First-principles data

Ir3RuSi4Zr2 in P-4m2, No. 115
functional: r²SCAN
N(EF) including spin-orbit coupling: 0.42 per eV per atom
cohesive energy per atom with spin-orbit coupling (SOC): 6.46 eV atom⁻¹

Al6TiW in P4/mmm, No. 123
functional: r²SCAN
N(EF) including spin-orbit coupling: 0.24 per eV per atom
cohesive energy per atom with spin-orbit coupling (SOC): 4.53 eV atom⁻¹

Ca3Pt5Zn6 in Pmmn, No. 59
functional: r²SCAN
N(EF) including spin-orbit coupling: 0.37 per eV per atom
cohesive energy per atom with spin-orbit coupling (SOC): 3.64 eV atom⁻¹

AlPd4Pt4 in I4/mmm, No. 139
functional: r²SCAN
N(EF) including spin-orbit coupling: 0.97 per eV per atom